Simulation summary

- Hf3ZrSi2N2 in Pm: PBEsol mean separation ⟨d⟩ between silicon and its 6 closest neighbors 2.665 angstrom